BaCu2S2 in Pnma, gap: HSE06, wavelength: 193, period: 100, width: 30, height: 100 by r2SCAN with the gap of HSE06, with independent particles -> film n at 193 nm 2.22, thin-film extinction coefficient (k) at λ = 193 nm 1.19
Mn-Fe-Al compound MnFe3Al4 in No. 139, gap: HSE06, wavelength: 193, period: 100, width: 30, height: 250 by r2SCAN, with independent particles -> film n at 193 nm 2.08, thin-film extinction coefficient (k) at λ = 193 nm 2.18
calcium iron rhodium oxide (Ca3FeRhO6) in No. 167, gap: G0W0, wavelength: 193, period: 100, width: 30, height: 200 by r2SCAN with the gap of VASP's G0W0@r2SCAN, with independent particles -> film n at 193 nm 2.88, thin-film extinction coefficient (k) at λ = 193 nm 0.98
barium zinc arsenide (Ba2Zn2As3) in No. 12, gap: own, wavelength: 193, period: 100, width: 30, height: 150 by r2SCAN, with independent particles -> film n at 193 nm 1.27, thin-film extinction coefficient (k) at λ = 193 nm 2.00
HgBeSi2N4 in I-4, gap: G0W0, wavelength: 193, period: 100, width: 30, height: 150 by r2SCAN with the gap of G0W0@r2SCAN, with independent particles -> film n at 193 nm 2.30, thin-film extinction coefficient (k) at λ = 193 nm 0.76
palladium gallium phosphide (Pd5GaP) in No. 123, gap: HSE06, wavelength: 193, period: 100, width: 30, height: 150 by PBEsol, with independent particles -> film n at 193 nm 1.77, thin-film extinction coefficient (k) at λ = 193 nm 1.61
Ta-Fe compound Ta8Fe in No. 139, gap: HSE06, wavelength: 193, period: 100, width: 30, height: 150 by r2SCAN, with independent particles -> film n at 193 nm 1.65, thin-film extinction coefficient (k) at λ = 193 nm 3.15
BaIn2Bi in Cmcm, gap: HSE06, wavelength: 193, period: 100, width: 30, height: 150 by r2SCAN, with independent particles -> film n at 193 nm 0.79, thin-film extinction coefficient (k) at λ = 193 nm 2.04
pseudowollastonite-type BaGeO3 in No. 15, gap: G0W0, wavelength: 193, period: 100, width: 30, height: 150 by r2SCAN with the gap of G0W0@r2SCAN, with independent particles -> film n at 193 nm 1.89, thin-film extinction coefficient (k) at λ = 193 nm 0.00
MnRuAs in P-62m, gap: HSE06, wavelength: 193, period: 100, width: 30, height: 150 by r2SCAN, with independent particles -> film n at 193 nm 1.88, thin-film extinction coefficient (k) at λ = 193 nm 1.82
Cu-Au compound Cu3Au7 in No. 123, gap: HSE06, wavelength: 193, period: 100, width: 30, height: 150 by PBEsol, with independent particles -> film n at 193 nm 1.64, thin-film extinction coefficient (k) at λ = 193 nm 1.45